Calculations on a neutral vacant S site (site 3 of 4) in Sn4S5Se2Te [Cm, no. 8] (24-site supercell, all Δμ = 0 relative to the elemental phases) with PBE+D3(BJ) (remark: doubtful: it includes the strain energy of another functional's geometry) yield a defect formation energy of 1.41 eV.
Calculations on a (001)-oriented rutile hafnium oxide surface [P4_2/mnm, no. 136] (d_slab = 11.2 Å) with WC yield a calculated band gap of 3.52 eV. In experiments on bulk HfO2 (monoclinic, P21/c), the band gap is 5.7 eV.
With r2SCAN, we obtain for PdPtAs4 [P-1] a volume of 20.0 Å³/atom.
With RPBE, we obtain for a (001)-oriented pyrite-type platinum dibismuthide surface (d_slab = 13.4 Å) a work function of 3.66 eV.
Calculations on a (010)-oriented ScCu2InO4 surface [C2/m, no. 12] (d_slab = 4.8 Å) with LDA yield a calculated smallest direct gap of 0.818 eV.
Calculations on a sheet of Ge2SSe [P21/m] (1 layer) with rev-vdW-DF2 yield a mean distance to the nearest neighbour of 2.468 Å, a height between the outermost atoms of 2.504 Å, a lattice constant a of 3.830 Å and a lattice constant b of 4.291 Å.
Calculations on a (0001) slab of GaAs (gallium arsenide) [R-3m, no. 166] (d_slab = 6.7 Å) with r2SCAN yield a surface energy of 0.74 J/m2. Experiment gives GaAs (zinc-blende, F-43m) a surface energy of 0.86 J/m² ((110) face).
With r2SCAN, we obtain for Fe4Pt4NiPd3 [P1, no. 1] (remark: doubtful: it includes the strain energy of another functional's geometry) an energy of formation of -0.20 eV/atom.
Calculations on a (100) slab of HfZrO4 (HZO) [I-4m2, no. 119] (d_slab = 8.0 Å) with HSE06@PBE yield an ionization energy of 7.95 eV.
Calculations on a 2D slab of TiSnSeS3 with PBE yield an energy of mixing from TiSnS4 and TiSnSe4 as such sheets of -3.449 meV/atom.
Calculations on CaCdZn2Br8 [P-1, no. 2] with RPBE+D3 yield a mean electron mass of 0.35 m_e.
With PBEsol, we obtain for Ga3Al2As4Sb [R3m, no. 160] (remark: without LO-TO splitting) a top optical phonon of 371 cm-1.
Calculations on a (010)-oriented SiGe surface [Cm, no. 8] (H-passivated thin film, t = 7.9 Å) with PBE yield an electron affinity of 3.44 eV.
With PBEsol, we obtain for S substituting for Se (site 2 of 3) in Cd4Se3Te [Cm] (1 in 12) a lattice constant a of 16.14 Å, a lattice constant b of 4.371 Å, a lattice constant c of 7.556 Å, a mean distance from the doped site to its 4 nearest neighbours of 2.566 Å and a change in volume per atom of -0.769 %.
Calculations on Na2Mg2SbP [Cm] with AM05 yield a mean electron mass of 0.11 m_e.
Calculations on a (100)-oriented WMo2 surface [Fmmm, no. 69] (d_slab = 7.8 Å) with WC yield a density of states within about 0.2 eV of the Fermi level of 1.031 states/eV per atom.
With r2SCAN, we obtain for Li5TlIn [R3m, no. 160] a calculated band gap of 0.00 eV.
With MACE-MPA-0 (machine-learned potential), we obtain for Sr2RuFeO6 [Fm-3m, no. 225] (remark: not the ground state) a volume of 12.5 Å³/atom.
Calculations on InGaBP3 [P3m1, no. 156] with PBEsol (remark: without LO-TO splitting) yield a top optical phonon of 722 cm-1.
With HSE06, we obtain for a 2D slab of CrPt3Se8 [P2/m, no. 10] (2-layer slab) a calculated band gap of 0.00 eV.
With LDA, we obtain for a (010)-oriented W3Mo surface [Cmmm, no. 65] (d_slab = 8.9 Å) a density of states within about 0.2 eV of the Fermi level of 0.724 states/eV per atom.
Calculations on substitutional Zn on the Al site (site 1 of 3) in HfAl3 (hafnium trialuminide) [C2/m, no. 12] (substitution level 1/24) with PBEsol yield a density of states within about 0.4 eV of the Fermi level of 0.263 states/eV per atom.
Calculations on a (010)-oriented ZnSnAsP surface [Cc, no. 9] (d_slab = 4.1 Å) with HSE06@PBE yield an ionization energy of 5.64 eV.
Calculations on Ti3HfCN3 [R3m, no. 160] with PET-OMat-S (machine-learned potential) yield an elastic constant C44 of 169.6 GPa.
With revPBE, we obtain for substitutional Cl on the N site (site 1 of 2) in HfZr2CN2 [Imm2, no. 44] (10% Cl doping) a density of states within about 0.4 eV of the Fermi level of 0.285 states/eV per atom.
Calculations on GeSe2 [P-3m1] with rev-vdW-DF2 yield a density of states within about 0.4 eV of the Fermi level of 0.339 states/eV per atom.
With SCAN, we obtain for Au2P3 [C2/m] (remark: doubtful: it includes the strain energy of another functional's geometry) an energy of formation of -0.20 eV/atom. Experiment gives it a formation enthalpy of -97.5 kJ/mol (298 K, relative to white phosphorus).
With HSE06@PBE, we obtain for a (010)-oriented AlGaAs2 surface [Cm, no. 8] (d_slab = 6.0 Å) a calculated smallest direct gap of 1.589 eV.
With PBEsol, we obtain for MnFePtNi [R3m] (remark: not the ground state) a lattice constant a of 2.670 Å, a lattice constant c of 24.67 Å, a density of 11.92 g/cm³, a mean distance to the nearest neighbour of 2.510 Å and a shortest distance between two atoms of 2.421 Å.
With r2SCAN, we obtain for substitutional Ga on the Mg site in BaMgMnO3 [C2, no. 5] (substitution level 1/6) (remark: doubtful: it includes the strain energy of another functional's geometry) a substitution energy of 3.86 eV.
Calculations on MoP [P-6m2] with PBEsol yield a density of states within about 0.2 eV of the Fermi level of 0.393 states/eV per atom and a mean Fermi velocity of 6.181 10⁵ m/s.
Calculations on a neutral vacant O site in cubic scandium oxide [Ia-3, no. 206] (supercell of 40 atoms) with PBE yield a calculated widest gap near the Fermi level of 2.969 eV and a calculated gap between filled and empty levels of 0.809 eV. In experiments on undoped Sc2O3 (Ia-3), the band gap is 6.0 eV (approximate).